First-principles data

Y6Co3PdAu2C3 [C2/m, monoclinic]; DFT-PBEsol; formation energy: -0.60 eV atom⁻¹